Calculated properties

Compound & Space group & Case & Theory & Atomic volume [Å³/atom] \\
\hline
GeHf3O8 & R3m, #160 & - & AM05 & 27.4 \\
LiAsO2 & P4mm, #99 & - & rev-vdW-DF2 & 12.2 \\
GeSi11 & Cm & +1.2% biaxial strain in the (001) plane & PET-MAD-S 1.6 (machine-learned potential) & 20.7 \\
ordered Mg0.5Zn0.5O & Pm, #6 & -1% equibiaxial strain in (001) & DFT (PBE) & 9.8 \\
Cs2LiInI6 & P4/mmm, #123 & - & DFT (PBEsol) & 41.0 \\
LaAgZn & P-6m2, #187 & - & DFT (PBE) & 23.9 \\
CoNiSi4 & R-3m & +0.75% uniaxial strain along [0001] & DFT (PBEsol) & 12.7 \\
RbBaCrO3 & Cmce, #64 & - & PBE+U & 19.3 \\
ordered In0.25Sc0.25Al0.5N & P3m1, #156 & -1% equibiaxial strain in (10-10) & DFT (r2SCAN) & 12.5 \\
MgSnCSe & R3m, #160 & under uniaxial strain of -0.8% in the [11-20] direction & MACE-MPA-0 (machine-learned potential) & 21.9 \\
LiSbS2 & Pmmm & at 2 GPa & DFT (PBEsol) & 21.0 \\
ordered Hf0.5Zr0.5Ge0.5Si0.5O4 & I-4, #82 & under uniaxial strain of -2.4% in the [001] direction & DFT (PBE) & 10.2 \\